Simulation summary

We ran r2SCAN on monoclinic FOSc (space group P21/c) and found that its specific isochoric heat capacity c_v at T = 298 K is 0.741 J/(g K). We ran r2SCAN on tetragonal CLi2N2 (space group I4/mmm) and found that its specific isochoric heat capacity c_v at T = 298 K is 1.49 J/(g K). When tetragonal AgCr2O8Sc (space group I-4m2) is calculated with r2SCAN, the specific isochoric heat capacity c_v at T = 298 K is 0.579 J/(g K). When orthorhombic LaN4Sr2Ta (space group Pmn21) is calculated with r2SCAN, the specific isochoric heat capacity c_v at T = 298 K is 0.294 J/(g K). We ran r2SCAN on triclinic ordered CuIn0.5Al0.5Se1.5S0.5 (space group P1) and found that its specific isochoric heat capacity c_v at T = 298 K is 0.344 J/(g K). We ran r2SCAN on rock-salt FNa and found that its specific isochoric heat capacity c_v at T = 298 K is 1.06 J/(g K). We ran r²SCAN+U on monoclinic O6Si2SrV (space group C2/c) and found that its specific isochoric heat capacity c_v at T = 298 K is 0.581 J/(g K). When triclinic CsHO7S2 (space group P-1) is calculated with r2SCAN, the specific isochoric heat capacity c_v at T = 298 K is 0.542 J/(g K).